## AuI (C2/m), 2D form, 1L
MS0 results
electron affinity (EA): 3.22 eV

## Ca2Rh3Al (R-3m), neutral Al-on-Ca antisite, 24-atom cell, from the pure elements
DFT-PBEsol results
defect formation energy: 0.30 eV

## stannite CuZn2InS4 (I-42m), (100) surface, 10.8 Å film
HISS results
electron affinity (EA): 3.21 eV

## BaSrMg2Si2 (P4mm), neutral Si vacancy (site 2 of 2), 24-atom cell
DFT (r2SCAN) results
average outward breathing displacement of the defect's nearest neighbours: 0.054 Å
max. displacement of host atoms: 0.158 Å

## scheelite LuPO₄, (001) slab, 8.2 Å thick film
HLE16 results
electron affinity (EA): 2.82 eV

## Be₂La₂O₅ (C2/c), neutral O monovacancy (V_O) (site 3 of 4), 36-atom supercell
sX-LDA results
calculated largest gap near EF: 3.204 eV
calculated HOMO-LUMO gap: 2.141 eV

## Ti₂CoPd (P4/mmm), Hf incorporated on the Ti sublattice (Hf_Ti), substitution level 1/16
DFT-PBEsol results
ΔE_sub: 0.09 eV

## RuN₂ (Pnnm), (100) slab, 10.2 Å thick film
DFT-PBEsol results
mean nearest-neighbour (NN) spacing: 1.517 Å
extent of the slab's atomic coordinates along the surface normal: 8.643 Å
closest atom–atom distance: 1.216 Å

## MnAuZn₂ (I4̄m2), (100) slab, 4.0 Å thick film
hybrid DFT (HSE06) results
remark: doubtful: it includes the strain energy of another functional's geometry
specific surface energy: 1.04 J/m^2

## SrCu₄As₂ (P4₂/mnm), Ag incorporated on the Cu sublattice (Ag_Cu), substitution level 1/16
r2SCAN+D3(BJ) results
mean density of states in a window of roughly ±0.4 eV centred on EF: 0.216 states/eV per atom

## Sc₂Pd₂Sn (P4/mbm), (100) slab, 3.7 Å thick film
DFT (r2SCAN) results
mean density of states in a window of roughly ±0.2 eV centred on EF: 0.436 states/eV per atom

## SrAuP (I4̄m2), neutral O interstitial defect (Oᵢ), relative to the pure elements, supercell of 30 atoms
MACE-MPA-0 (machine-learned potential) results
defect formation energy: -2.95 eV

## TiMnFe₄ (F4̄3m), neutral Fe monovacancy (V_Fe), relative to the pure elements, supercell of 24 atoms
TM results
remark: doubtful: it includes the strain energy of another functional's geometry
defect formation energy: 2.53 eV

## La9Co2Sn3 (P-3m1), neutral La vacancy (14-fold site), 28-atom cell, from the pure elements
DFT-PBEsol results
defect formation energy: 2.18 eV

## TiPdPb (F-43m), Al substituting for Pb, 1 in 8
PET-OMat-S (machine-learned potential) results
ΔE_sub: -0.67 eV

## NbRuNiAl (F4̄3m), (110) slab, 6.4 Å thick film
DFT (LDA) results
remark: doubtful: it includes the strain energy of another functional's geometry
specific surface energy: 2.20 J/m^2